Simulation summary

The 193Ir Mössbauer spectrum of Ir2AgZn3 (space group Cmmm) was studied in r2SCAN, where its quadrupolar splitting for Ir equals -0.87 mm/s, its zz component of the Ir electric-field-gradient tensor in its principal axis system equals -5.62 ×10²¹ V/m² and its asymmetry parameter of the electric field gradient at Ir equals 0.12.

The 197Au Mössbauer spectrum of Mg5Au3In (space group P63/mcm) was studied in r2SCAN, where its quadrupolar splitting for Au equals 1.32 mm/s, its zz component of the Au electric-field-gradient tensor in its principal axis system equals 10.8 ×10²¹ V/m² and its asymmetry parameter of the electric field gradient at Au equals 0.99.

Within r2SCAN, the Mössbauer signal from 193Ir nuclei in Ba3Ir4Zn4 (space group I-43m, No. 217) is found to have a quadrupolar splitting for Ir of -4.15 mm/s, a zz component of the Ir electric-field-gradient tensor in its principal axis system of -26.9 ×10²¹ V/m² and an asymmetry parameter of the electric field gradient at Ir of 0.00.

Within r2SCAN, the Mössbauer signal from 197Au nuclei in LaAuOSe (space group Cmme, No. 67) is found to have a quadrupolar splitting for Au of -3.38 mm/s, a zz component of the Au electric-field-gradient tensor in its principal axis system of -30.3 ×10²¹ V/m² and an asymmetry parameter of the electric field gradient at Au of 0.56.

Within r2SCAN, the Mössbauer signal from 193Ir nuclei in ordered Zr0.25Ti0.75Ir (space group P4/mmm, No. 123) is found to have a quadrupolar splitting for Ir of 0.14 mm/s.

Within r2SCAN, the Mössbauer signal from 197Au nuclei in CoAuSn4 (space group P4/mmm, No. 123) is found to have a quadrupolar splitting for Au of 0.00 mm/s, a zz component of the Au electric-field-gradient tensor in its principal axis system of -0.01 ×10²¹ V/m² and an asymmetry parameter of the electric field gradient at Au of 0.00.

Within r2SCAN+rVV10, the 197Au Mössbauer spectrum of Sr2AuAs (space group Amm2) is found to have a quadrupolar splitting for Au of 4.22 mm/s, a zz component of the Au electric-field-gradient tensor in its principal axis system of 39.4 ×10²¹ V/m² and an asymmetry parameter of the electric field gradient at Au of 0.23.

Within r2SCAN, the 197Au Mössbauer spectrum of Rh2AuBi2 (space group P4/mbm) is found to have a quadrupolar splitting for Au of 2.08 mm/s, a zz component of the Au electric-field-gradient tensor in its principal axis system of 19.6 ×10²¹ V/m² and an asymmetry parameter of the electric field gradient at Au of 0.00.

The Mössbauer signal from 193Ir nuclei in CrRh5Ir2 (space group I4/mmm, No. 139) was studied in r2SCAN, where its quadrupolar splitting for Ir equals 0.24 mm/s, its zz component of the Ir electric-field-gradient tensor in its principal axis system equals 1.59 ×10²¹ V/m² and its asymmetry parameter of the electric field gradient at Ir equals 0.00.

The Mössbauer signal from 193Ir nuclei in NiIr4ZnGa2 (space group P4/mmm, No. 123) was studied in r2SCAN, where its quadrupolar splitting for Ir equals 0.29 mm/s, its zz component of the Ir electric-field-gradient tensor in its principal axis system equals 1.89 ×10²¹ V/m² and its asymmetry parameter of the electric field gradient at Ir equals 0.21.

Within r2SCAN, the Mössbauer signal from 193Ir nuclei in HfTiFe2Ir2Al2 (space group P-4m2, No. 115) is found to have a quadrupolar splitting for Ir of 0.12 mm/s, a zz component of the Ir electric-field-gradient tensor in its principal axis system of 0.74 ×10²¹ V/m² and an asymmetry parameter of the electric field gradient at Ir of 0.45.

Within r2SCAN, the Mössbauer signal from 193Ir nuclei in IrZn4 (space group I4/m, No. 87) is found to have a quadrupolar splitting for Ir of 1.75 mm/s, a zz component of the Ir electric-field-gradient tensor in its principal axis system of 11.4 ×10²¹ V/m² and an asymmetry parameter of the electric field gradient at Ir of 0.00.

The Mössbauer signal from 197Au nuclei in Cu3AuZn2 (space group C2/c, No. 15) was studied in r2SCAN, where its quadrupolar splitting for Au equals 1.00 mm/s, its zz component of the Au electric-field-gradient tensor in its principal axis system equals 9.40 ×10²¹ V/m² and its asymmetry parameter of the electric field gradient at Au equals 0.05.

The Mössbauer signal from 197Au nuclei in Ba2AuGaTe5 (space group Cmc21, No. 36) was studied in r2SCAN+rVV10, where its quadrupolar splitting for Au equals 3.01 mm/s, its zz component of the Au electric-field-gradient tensor in its principal axis system equals 28.3 ×10²¹ V/m² and its asymmetry parameter of the electric field gradient at Au equals 0.15.

Within r2SCAN+rVV10, the Mössbauer signal from 197Au nuclei in KAu3S2 (space group P-3m1, No. 164) is found to have a quadrupolar splitting for Au of -4.43 mm/s, a zz component of the Au electric-field-gradient tensor in its principal axis system of -41.6 ×10²¹ V/m² and an asymmetry parameter of the electric field gradient at Au of 0.14.

Within r2SCAN, the Mössbauer signal from 193Ir nuclei in IrPd2Bi4 (space group C2/m, No. 12) is found to have a quadrupolar splitting for Ir of 0.67 mm/s, a zz component of the Ir electric-field-gradient tensor in its principal axis system of 4.22 ×10²¹ V/m² and an asymmetry parameter of the electric field gradient at Ir of 0.47.

Within r2SCAN, the Mössbauer signal from 197Au nuclei in Ba8AgAu2N (space group Cmmm, No. 65) is found to have a quadrupolar splitting for Au of 0.27 mm/s, a zz component of the Au electric-field-gradient tensor in its principal axis system of 2.58 ×10²¹ V/m² and an asymmetry parameter of the electric field gradient at Au of 0.11.

Within r2SCAN, the 197Au Mössbauer spectrum of Ta2V2AuC3 (space group P63/mmc) is found to have a quadrupolar splitting for Au of -2.46 mm/s, a zz component of the Au electric-field-gradient tensor in its principal axis system of -23.1 ×10²¹ V/m² and an asymmetry parameter of the electric field gradient at Au of 0.06.

The 197Au Mössbauer spectrum of Ca3Pd2Au2Ge4 (space group Immm) was studied in r2SCAN, where its quadrupolar splitting for Au equals 3.75 mm/s, its zz component of the Au electric-field-gradient tensor in its principal axis system equals 34.9 ×10²¹ V/m² and its asymmetry parameter of the electric field gradient at Au equals 0.30.

The 193Ir Mössbauer spectrum of Ba2Ir2In (space group Immm) was studied in r2SCAN, where its quadrupolar splitting for Ir equals -2.06 mm/s, its zz component of the Ir electric-field-gradient tensor in its principal axis system equals -12.0 ×10²¹ V/m² and its asymmetry parameter of the electric field gradient at Ir equals 0.87.

The Mössbauer signal from 197Au nuclei in TaAuAl (space group P4/nmm, No. 129) was studied in r2SCAN, where its quadrupolar splitting for Au equals -2.20 mm/s, its zz component of the Au electric-field-gradient tensor in its principal axis system equals -20.7 ×10²¹ V/m² and its asymmetry parameter of the electric field gradient at Au equals 0.00.

The Mössbauer signal from 193Ir nuclei in CoRh2IrO8 (space group P2/m, No. 10) was studied in r2SCAN, where its quadrupolar splitting for Ir equals -3.66 mm/s, its zz component of the Ir electric-field-gradient tensor in its principal axis system equals -23.6 ×10²¹ V/m² and its asymmetry parameter of the electric field gradient at Ir equals 0.12.

The Mössbauer signal from 197Au nuclei in AuGaSe2 (space group C2, No. 5) was studied in r2SCAN+rVV10, where its quadrupolar splitting for Au equals -4.46 mm/s, its zz component of the Au electric-field-gradient tensor in its principal axis system equals -39.8 ×10²¹ V/m² and its asymmetry parameter of the electric field gradient at Au equals 0.60.

The Mössbauer signal from 193Ir nuclei in La2IrPd3Ge4 (space group P-4m2, No. 115) was studied in r2SCAN, where its quadrupolar splitting for Ir equals -1.36 mm/s, its zz component of the Ir electric-field-gradient tensor in its principal axis system equals -8.82 ×10²¹ V/m² and its asymmetry parameter of the electric field gradient at Ir equals 0.00.

The Mössbauer signal from 193Ir nuclei in Ni14IrSn (space group Amm2, No. 38) was studied in r2SCAN, where its quadrupolar splitting for Ir equals 1.00 mm/s, its zz component of the Ir electric-field-gradient tensor in its principal axis system equals 5.73 ×10²¹ V/m² and its asymmetry parameter of the electric field gradient at Ir equals 0.91.

The 193Ir Mössbauer spectrum of Ca2Ir (space group I4/mcm) was studied in r2SCAN, where its quadrupolar splitting for Ir equals -4.37 mm/s, its zz component of the Ir electric-field-gradient tensor in its principal axis system equals -28.3 ×10²¹ V/m² and its asymmetry parameter of the electric field gradient at Ir equals 0.00.

The 193Ir Mössbauer spectrum of CrCoIr2 (space group Cmcm) was studied in r2SCAN, where its quadrupolar splitting for Ir equals 1.31 mm/s, its zz component of the Ir electric-field-gradient tensor in its principal axis system equals 7.91 ×10²¹ V/m² and its asymmetry parameter of the electric field gradient at Ir equals 0.67.

The Mössbauer signal from 193Ir nuclei in CaIr2Al10 (space group Cmcm, No. 63) was studied in r2SCAN, where its quadrupolar splitting for Ir equals 0.83 mm/s, its zz component of the Ir electric-field-gradient tensor in its principal axis system equals 5.27 ×10²¹ V/m² and its asymmetry parameter of the electric field gradient at Ir equals 0.33.

The Mössbauer signal from 197Au nuclei in AuZn4 (space group I4/m, No. 87) was studied in r2SCAN, where its quadrupolar splitting for Au equals 0.49 mm/s, its zz component of the Au electric-field-gradient tensor in its principal axis system equals 4.67 ×10²¹ V/m² and its asymmetry parameter of the electric field gradient at Au equals 0.00.

The Mössbauer signal from 197Au nuclei in Y2RhAu (space group P4/mmm, No. 123) was studied in r2SCAN, where its quadrupolar splitting for Au equals -0.07 mm/s.

The Mössbauer signal from 197Au nuclei in Ba5RhAu2 (space group C2/c, No. 15) was studied in r2SCAN, where its quadrupolar splitting for Au equals -1.13 mm/s, its zz component of the Au electric-field-gradient tensor in its principal axis system equals -9.53 ×10²¹ V/m² and its asymmetry parameter of the electric field gradient at Au equals 0.85.

The Mössbauer signal from 193Ir nuclei in Rh6IrZn (space group C2/m, No. 12) was studied in r2SCAN, where its quadrupolar splitting for Ir equals 0.66 mm/s, its zz component of the Ir electric-field-gradient tensor in its principal axis system equals 4.00 ×10²¹ V/m² and its asymmetry parameter of the electric field gradient at Ir equals 0.63.